Computed values

Calculations on Sn2ZnCa4 (R-3m) with MS1 (remark: doubtful: it includes the strain energy of another functional's geometry) yield a formation energy from the elements of -0.5 eV per atom.
Calculations on TlLiIrCl6 (P312) with MACE-MPA-0 (machine-learned potential) (remark: doubtful: it relaxed to a cell whose proportions differ from the given one's by over 8%) yield a cell volume per atom of 29 Å³/atom.
Calculations on Al4AgCo2 (R-3m) (ferromagnetic order) with PBEsol yield a cell volume per atom of 14 Å³/atom.
With r2SCAN+rVV10, we obtain for Zn4Sn4Te3Se5 (Cmm2) (Cmm2 atomic arrangement with 58% mixed pairs) a calculated band gap of 0.0 eV.
Calculations on Al2LuYO6 (P4/mmm) with PBEsol yield a cell volume per atom of 10 Å³/atom.
Calculations on Ni3Cu3Co2 (Pm) with PET-OMat-S (machine-learned potential) yield a lowest optical phonon frequency at Γ (imaginary shown as negative) of 137.3 cm-1.
Calculations on Al2Ni2PdCu (Amm2) with LDA (remark: doubtful: it includes the strain energy of another functional's geometry) yield a formation energy from the elements of -0.5 eV per atom.
With HSE06, we obtain for AgAlTe2 (silver aluminium telluride) (I-42d) a calculated band gap of 2.1 eV. When AgAlTe2 (I-42d) is measured, the band gap is 2.27 eV (chalcopyrite, 300 K).
Calculations on TiNiCo2 (P4/mmm) (on the lattice of TiRhCo2) with LDA yield a D(E) averaged from about 0.2 eV below to about 0.2 eV above EF of 1.009 states/eV per atom, a ⟨vF⟩ of 2.214 10⁵ m/s, a spin polarisation of the electronic states near the Fermi level of -61.20 % and a largest local magnetic moment (spin contribution) of 0.932 μB.
With HSEsol, we obtain for InSc5N6 (P4/mmm) (-3% biaxial strain in (001), no Poisson relaxation) a calculated band gap of 1.0 eV.
Calculations on triclinic tetrathiafulvalene (C6H4S4) (P = 0.5 GPa) with CHGNet 0.3.0+D3(BJ) (machine-learned potential) (remark: without LO-TO splitting) yield a top zone-centre optical mode of 3276 cm-1.
With HSE06, we obtain for GaRu2ErC (Cmcm) a spin polarisation of the electronic states near the Fermi level of -9.98 % and a largest local magnetic moment (spin contribution) of 3.024 μB.
With PBEsol, we obtain for PbAl2S4 (I422) (remark: without LO-TO splitting) a top zone-centre optical mode of 498 cm-1.
With rev-vdW-DF2, we obtain for SnPtO4 (Cmmm) (-0.75% biaxial strain in the (100) plane) a cell volume per atom of 12 Å³/atom.
Calculations on ScTi3Co8 (R3m) with HSE06 (remark: doubtful: a missing or small moment may come from starting with too little spin, or none) yield a D(E) averaged from about 0.4 eV below to about 0.4 eV above EF of 0.826 states/eV per atom.
With HSE06, we obtain for Ga5Sb3N7As (P3m1) a D(E) averaged from about 0.4 eV below to about 0.4 eV above EF of 0.254 states/eV per atom.
Calculations on SnCd4SiO8 (P2/m) (P = 1.5 GPa) with r2SCAN yield a me* of 0.20 m_e.
With PBEsol, we obtain for CuRu3Ti4 (Fmmm) a formation energy from the elements of -0.6 eV per atom.
With r2SCAN, we obtain for Ag3Cl5 (C2/m) (uniaxial [010] strain of +1%) a cell length a of 11.21 angstrom, a cell parameter along the b axis of 6.162 angstrom, a lattice parameter c of 7.919 angstrom, a mass per unit volume of 4.256 g/cc, a ⟨dNN⟩ of 2.461 angstrom and a d_min(Ag–first shell) of 2.454 angstrom.
With PBEsol, we obtain for Fe3Ge5Se2Te6 (Cm) a mass per unit volume of 6.775 g/cc, a ⟨dNN⟩ of 2.647 angstrom, a cell length a of 6.900 angstrom, a cell parameter along the b axis of 3.982 angstrom, a lattice parameter c of 25.95 angstrom and a β (conventional cell) of 90.09 deg.
Calculations on CdBa2P2 (Cmc21) with PBEsol yield a cell volume per atom of 30 Å³/atom.
Calculations on CaMg2Ir (Cmcm) with HSE06 (remark: doubtful: it includes the strain energy of another functional's geometry) yield a formation energy from the elements of -0.4 eV per atom.
Calculations on AlPtCoTi (F-43m) with BLYP yield a magnetic moment of 0.4 μB/atom.
Calculations on Ga2AgPSe2 (I-4m2) (under biaxial strain of +1% in the (001) plane) with HSE06 yield a cell length a of 3.960 angstrom, a lattice parameter c of 18.10 angstrom, a mass per unit volume of 5.106 g/cc, a ⟨dNN⟩ of 2.448 angstrom, a d_min(P–first shell) of 2.383 angstrom and a maximum first-shell bond length around phosphorus of 2.383 angstrom.